Compound	Case	Functional	Remark	Result
gaseous S2F2	name: disulfur difluoride	PBE0-D3(BJ)//ωB97X-D3(BJ)	not checked against measurements	anion vertical detachment energy 3.24 eV
gaseous IrO2F2	name: difluorodioxoiridium	r2SCAN-D4//ωB97X-D3(BJ)	not checked against measurements; the double hybrid and the other functionals disagree	anion vertical detachment energy 4.56 eV
gaseous NOI	name: iodooxonitrogen	PBE0-D3(BJ)//ωB97X-D3(BJ)	not checked against measurements; not a one-electron transition, so may not be a spectrum's first strong band	anion vertical detachment energy (the anion is in loosely held pieces) 2.94 eV
gaseous SiHMeCl2	name: dichloro(methyl)silane	ωB97M-V//ωB97X-D3(BJ)	not checked against measurements; the ion is at best metastable	anion vertical detachment energy 2.26 eV
gaseous CuO2	name: copper dioxide	PBE0-D3(BJ)//ωB97X-D3(BJ)	not checked against measurements; the double hybrid and the other functionals disagree	anion vertical detachment energy 3.23 eV
gaseous HfBr(NMe2)3	name: bromotris(dimethylamido)hafnium	r2SCAN-D4//ωB97X-D3(BJ)	not checked against measurements; the ion is at best metastable	anion vertical detachment energy 1.06 eV
gaseous WCl(NH2)	name: amidochlorotungsten	r2SCAN-D4//ωB97X-D3(BJ)	not checked against measurements	anion vertical detachment energy 0.99 eV
gaseous CF3C≡CF	name: tetrafluoropropyne	ωB97M-V//ωB97X-D3(BJ)	not checked against measurements; unsure, as CCSD(T) disagrees	anion vertical detachment energy 2.62 eV
gaseous Re(NMe2)	name: (dimethylamido)rhenium	PBE0-D3(BJ)//ωB97X-D3(BJ)	not checked against measurements; includes a large, rough spin-orbit shift	anion vertical detachment energy 0.72 eV
gaseous Fe(CO)4(NH3)	name: amminetetracarbonyliron	B2GP-PLYP-D3(BJ)//ωB97X-D3(BJ)	not checked against measurements; spin-contaminated	anion vertical detachment energy (the anion is in loosely held pieces) 2.63 eV
gaseous PtBr4	name: platinum tetrabromide	CCSD(T)//ωB97X-D3(BJ)	not checked against measurements	anion vertical detachment energy 4.93 eV
gaseous Mo(CO)(NO)	name: carbonyl(nitrosyl)molybdenum	r2SCAN-D4//ωB97X-D3(BJ)	not checked against measurements; the double hybrid and the other functionals disagree; not a one-electron transition, so may not be a spectrum's first strong band	anion vertical detachment energy 1.26 eV
gaseous ZrH2Cl	name: chlorodihydridozirconium	ωB97M-V//ωB97X-D3(BJ)	not checked against measurements; a ground state's spin is unsure	anion vertical detachment energy 1.22 eV
gaseous W(OMe)	name: methoxotungsten	CCSD(T)//ωB97X-D3(BJ)	not checked against measurements	anion vertical detachment energy 1.19 eV
gaseous TiH2	name: titanium dihydride	ωB97M-V//ωB97X-D3(BJ)	not checked against measurements; a ground state's spin is unsure; not a one-electron transition, so may not be a spectrum's first strong band	anion vertical detachment energy 0.63 eV
gaseous SiF4	name: silicon tetrafluoride	CCSD(T)//ωB97X-D3(BJ)	not checked against measurements; the ion is at best metastable	anion vertical detachment energy 2.20 eV